{"compound": "Li2Ti4O9 (lithium titanium oxide)", "space_group": "P-3c1", "method": "r²SCAN", "bulk modulus B_0 [GPa]": 141}
{"compound": "Ca2InSbO6", "space_group": "P2_1/c", "method": "r²SCAN", "magnetic moment [μB/atom]": 0.0}
{"compound": "Au2ZrAl", "space_group": "Fm-3m", "method": "Meep, on r2SCAN", "extinction ratio of the wire grid at 365 nm [dB]": 28.9, "wire-grid transmission for the passed polarisation at 365 nm [%]": 65}
{"compound": "cubic spinel AgIn5S8", "space_group": "F-43m", "method": "AMSET without the carriers' screening of phonons (r2SCAN's bands fitted to HSE06's, with spin-orbit coupling)", "polar optical phonon (POP) fraction of intrinsic hole scattering at 900 K [%]": 89, "thermoelectric power factor (PF) anisotropy ratio, best/worst axis, with hole doping optimized for the best axis (AMSET, T = 900 K)": 1.0, "doping-optimised p-type AMSET power factor along the most favourable axis at 900 K [μW/(cm K²)]": 9.7, "p-type conductivity at p = 10¹⁹ cm⁻³ and 900 K (AMSET) [S/cm]": 2, "AMSET-calculated mobility at 900 K for a hole concentration of 10¹⁹ cm⁻³ [cm²/Vs]": 1}
{"compound": "zinc-blende ZnO", "method": "r2SCAN+rVV10", "shear modulus [GPa]": 39, "E [GPa]": 108, "observed": "ZnO (wurtzite, P63mc): shear modulus = 46 GPa (single crystal, average computed from measured stiffnesses), Young's modulus = 124 GPa"}
{"compound": "BaCu2GeSe4", "space_group": "P3121", "method": "strained cells' stresses (r2SCAN)", "longitudinal elastic constant c_l (input to AMSET) [GPa]": 86}
{"compound": "silicon ditelluride", "space_group": "R-3m", "method": "Meep, on r2SCAN", "extinction ratio of the wire grid at 365 nm [dB]": 33.2, "wire-grid transmission for the passed polarisation at 365 nm [%]": 63}
{"compound": "MgGa2SnAs4 (magnesium gallium tin arsenide)", "space_group": "I-42m", "system": "carriers: electrons", "method": "HSE06 with spin-orbit coupling where it matters, over all directions", "conduction-band effective mass [m_0]": 0.08}